Computed values

optPBE-vdW run on Ti4NbCN4 (R3m), neutral v_Nb, 40-atom cell finished: density of electronic states g(E) within roughly 0.4 eV on either side of the Fermi level = 0.357 states/eV per atom
HSE06 run on HfZr3Sb2As2 (P3m1) finished: density of electronic states g(E) within roughly 0.4 eV on either side of the Fermi level = 0.250 states/eV per atom
PET-OMat-S (machine-learned potential) run on Ba4Zn2Bi3Sb (Cm) finished: S-wave velocity of the polycrystalline material = 1.543 km/s, Debye temperature from elastic wave velocities = 150.9 K
HSE06 run on Cu4AlInS6 (Cm) finished: calculated bandgap energy = 0.00 eV
HISS run on In4GaP4As(010) (Imm2), 4.1 Å film finished: calculated bandgap energy = 2.31 eV
PBEsol run on CaYPt2 (Amm2) finished: min. optical phonon freq. at Γ (imag. as negative) = 73.41 cm⁻¹
LDA run on Ti12AgZn3 (P4/mmm), neutral v_Ti (site 4 of 5), 32-atom cell, from the pure elements (remark: doubtful: it includes the strain energy of another functional's geometry) finished: formation energy = 2.40 eV
HSE12s+SOC run on Ti2RuAu(110) (P4/mmm), 10.7 Å film finished: calculated bandgap energy = 0.00 eV
HISS run on Co2PtNi2, (001) film, about 8 Å thick ({110} on the underlying tetragonal axes) (remark: doubtful: the run may have ended in a false, metastable or unconverged electronic or spin state) finished: density of electronic states g(E) within roughly 0.2 eV on either side of the Fermi level = 0.248 states/eV per atom, electron spin polarization in an energy window around EF = -14.27 %, largest atomic spin magnetic moment = 2.347 μ_B
SevenNet-l3i5 (machine-learned potential) run on MgRuCoGe (F-43m) finished: E_form = -0.22 eV atom⁻¹
r2SCAN+SOC run on ScZrS (P4/nmm), In_Sc, 1 in 8 finished: substitution energy E_sub = 2.27 eV
HSE06 run on K2Li2SnTe4(110) (Fmm2), 4.3 Å film (remark: doubtful: it includes the strain energy of another functional's geometry) finished: specific surface energy = 0.20 J/m²
MACE-MPA-0 (machine-learned potential) run on PbSnSe3 (C2) finished: mean atomic volume = 32.2 A^3/atom
HSE06 run on Sr2Au3Ag(010) (Cm), 7.1 Å film finished: calculated bandgap energy = 0.00 eV
WC run on Pt3AuZn4 (P4/mmm), (110) surface, 10.1 Å film finished: calculated bandgap energy = 0.00 eV
PBEsol run on Ti3Pd2PtIn3 (P-62m) (remark: doubtful: the cell and its end members may not have kept one structure) finished: enthalpy of mixing ΔH_mix from the P-62m end members TiPdIn and TiPtIn = 29.48 meV per atom
HSE12s run on CrFe4Rh (F-43m) finished: density of electronic states g(E) within roughly 0.4 eV on either side of the Fermi level = 0.608 states/eV per atom, electron spin polarization in an energy window around EF = -54.50 %, largest atomic spin magnetic moment = 3.715 μ_B
r2SCAN+D3(BJ) run on Ca3Cu2Ga9 (C2/m) finished: density of electronic states g(E) within roughly 0.4 eV on either side of the Fermi level = 0.218 states/eV per atom
HSE06 run on Ti2Te3 (R-3), P substituting for Te, 1 in 18 finished: substitution energy E_sub = -0.07 eV
LDA run on tetra-auricupride (AuCu), Zn_Cu, 1 in 16 (remark: doubtful: it includes the strain energy of another functional's geometry) finished: substitution energy E_sub = -0.63 eV
PBEsol+D3 run on K3AlO3 (C2/m), neutral v_Al, 28-atom cell finished: net μ_spin per cell = 3 μ_B, largest atomic spin magnetic moment = 0.833 μ_B
r2SCAN run on HfSi2 (C2/c), Nb_Hf, 1 in 10 finished: substitution energy E_sub = 0.63 eV
LDA run on BaIrRhO6 (P312) (remark: doubtful: the average over energy may be far from the value at the Fermi level itself, and can even change the other way) finished: density of electronic states g(E) within roughly 0.4 eV on either side of the Fermi level = 0.651 states/eV per atom
PBEsol run on RuRhTe4(001) (P2_1/c), 12.8 Å film finished: density of electronic states g(E) within roughly 0.2 eV on either side of the Fermi level = 0.465 states/eV per atom